First-principles data

r2SCAN+rVV10 gives the band of the Si-O stretch of OH bonded to Si (mixed with the motion of the slab's own bonds; one mode per cell) at the reacting site after the step O-H* + Hf(OMe)4 → O-Hf(OMe)3* + MeOH on α-cristobalite SiO2(101) with 4.9 single silanols per nm² (1.6 nm² cell) (remark: such values missed their lab check in r2SCAN+rVV10; the product may have lower forms) a harmonic wavenumber of 958 cm-1 and a harmonic wavenumber with D in place of H of 958 cm-1.

r2SCAN+rVV10 gives the reaction H2 → H* + H* (dissociative adsorption) on bare TiN(100) (1.16 nm² cell) a Bader charge of the reacting Ti atom at the transition state of 1.86 e and a Bader charge of the reacting N atom at the transition state of -1.73 e.